r²SCAN+rVV10//rev-vdW-DF2 gives the surface reaction CoH(ads) → Co(ads) + H(ads) on Co(0001) (remark: this method puts whole depositions too far uphill) a reaction energy with each species adsorbed separately of -0.34 eV.
r²SCAN+rVV10 predicts that the reaction [C5H7O2]* + Mo(cht)(CO)3 → [C5H7O2]Mo(cht)(CO)2* + CO (Mo(cht)(CO)3 = tricarbonyl(cycloheptatriene)molybdenum) at a full inhibitor layer of acetylacetone (enol) (bound by Hacac → C5H7O2* + ½ H2; 2.7 per nm²) on W(110) (clean surface) (supercell area of 1.48 nm²) (remark: not checked against measurements; a spectator ligand has slipped on or left its metal) has a ΔE, separated reactants → adsorbed products of 0.87 eV.
optB88-vdW//r²SCAN+rVV10 gives the reaction Ru(acac)2(CO)2 → Ru(acac)(CO)2* + acac* (Ru(acac)2(CO)2 = bis(acetylacetonato)dicarbonylruthenium) on bare Ru(0001) (1.57 nm² cell) (remark: not checked against measurements) a reaction energy to the adsorbed products relative to the separated reactants (annealed surface) of -3.58 eV.
rev-vdW-DF2 gives the elementary step O₂_ads → 2 O_ads at the Si-terminated Mo₃Si(110) surface (remark: not checked against measurements) a reaction energy with each species adsorbed separately of -3.67 eV.
RPBE//rev-vdW-DF2 gives the decomposition of adsorbed Al(acac)I2 to adsorbed AlI₂ and an adsorbed acetylacetonate ligand on the Al/Ni-terminated (110) surface of NiAl (acac: acetylacetonate) (remark: this method puts whole depositions too far uphill) a reaction energy with each species adsorbed separately of -0.74 eV.
r²SCAN+rVV10 predicts that the reaction N-[C3H7Cl2Si]* + MoCl5 → N-MoCl4* + [C3H7Cl2Si]Cl at a full inhibitor layer of trichloro(propyl)silane (bound by Si(nPr)Cl3 + H* → SiC3H7Cl2* + HCl; 2.6 per nm²), less one molecule per cell, on a-Si₃N₄ with 4.3 NH₂/nm² and 4.3 NH/nm² (supercell area of 1.16 nm²) (remark: not checked against measurements; its edge-sharing tetrahedra may be unusually reactive; one patch of a glass that a learned potential made; the separated products may be too high; the slab has a lower form) has a ΔE_rxn (separated reactants → separated products) of -1.64 eV.
rev-vdW-DF2 gives *CH₃OH → *CH₂OH + *H on Ir(111) predosed with fluorine to 13.6 atoms nm⁻² (A = 1.03 nm²) (remark: not checked against measurements) a reaction energy with each species adsorbed separately of 0.00 eV.
rev-vdW-DF2//r²SCAN+rVV10 gives the reaction SiH2Cl* → SiH* + HCl(g) (elimination from an adsorbed fragment; the group's Cl leaves with one of its own H atoms) at the two atoms of one dimer (Si-SiH2Cl and Si-H) on otherwise H-covered Si(001) with a (2×1) reconstruction (surface supercell of 2.36 nm²) (remark: not checked against measurements) an energy change of reaction, final state = separated products of 2.63 eV, a reaction energy to the adsorbed products, before desorption of 2.41 eV and a desorption energy E_des (gaseous product) of 0.23 eV.
r²SCAN+rVV10 predicts that the reaction [C2H3O2]* + HfCl4 → Cl* + [C2H3O2]HfCl3 at a full inhibitor layer of acetic acid (bound by AcOH + OH* → C2H3O2* + H2O; 3.4 per nm²) on a-SiO₂ slab with 4.1 surface OH per nm² (supercell area of 1.45 nm²) (remark: not checked against measurements; one patch of a glass that a learned potential made; the separated products may be too high; the slab has a lower form) has a ΔE_rxn (separated reactants → separated products) of 0.09 eV.
r²SCAN+rVV10//rev-vdW-DF2 predicts that the elementary step Mo(PF₃)* + * → Mo* + PF₃* on Mo(110) (remark: this method puts whole depositions too far uphill) has a reaction energy with each species adsorbed separately of 0.32 eV.
r²SCAN+rVV10//rev-vdW-DF2 predicts that CH₃NH* → CH₃N* + H* on the Si-terminated tetragonal MoSi₂(112) surface (remark: not checked against measurements) has a reaction energy with each species adsorbed separately of -0.15 eV.
rev-vdW-DF2 gives the reaction Si3H8* + Br* → SiH3SiH2SiH2* + HBr* on Si-terminated ZrSi2(021) (axes c < a < b) (remark: not checked against measurements; a pose with a barely broken bond is lower) a reaction energy with each species adsorbed separately of 0.61 eV.
RPBE//rev-vdW-DF2 predicts that the reaction NiCp(NO)* → Ni(NO)* + (Cp)* on Si-terminated NiSi2(111) (remark: this method puts whole depositions too far uphill) has a reaction energy with each species adsorbed separately of -0.30 eV.
optB88-vdW//rev-vdW-DF2 predicts that the bond scission of adsorbed CHCHCHCHC that gives CCHCHCHC* and H* on rhodium (111) (remark: not checked against measurements) has a reaction energy with each species adsorbed separately of -0.21 eV.
r²SCAN+rVV10//rev-vdW-DF2 gives the surface reaction CH₃CHC(a) → CH₂CHC(a) + H(a) on the Si termination of TiSi(210) (unit cell axes b < c < a) (remark: not checked against measurements) a reaction energy with each species adsorbed separately of 0.07 eV.
PBE0-D3(BJ) on r²SCAN+rVV10 geometries predicts that the reaction Si-CH3 + CH3OH → Si-OCH3 + CH4 of one molecule with one Si-CH3 bond in non-crystalline SiCN hydrogenated to 39 at.% H (cell formula Si₃₆N₂₂C₂₈H₅₄) (single site chosen for a low-energy transition state: bond length 1.86 Å, Si under attack with 2 N and 2 C neighbors, departing C with 3 H and 1 Si neighbors and angles to the bond of 110°, 111° and 112°) (remark: the same calculation in r2SCAN+rVV10 missed its lab check on reaction energies; the glass is a bond-switching model) has an E(reacted glass) + E(gas-phase by-product) − E(pristine glass) − E(gas-phase reactant) of -1.22 eV.